DFT results

## CoNi4 in R-3m, #166, (10-11) face, 4.2 Å thick film
PBEsol+DMFT results
largest lasting moment of a d shell in the paramagnet: 1.306 μB
largest instantaneous moment of a d shell: 1.782 μB
mass enhancement of the quasiparticles: 3.487

## A15-type V3Ge, molybdenum-on-vanadium substitution (Mo_V), 16.7% Mo doping
PBEsol+DMFT results
largest lasting moment of a d shell in the paramagnet: 0.255 μB
largest instantaneous moment of a d shell: 1.877 μB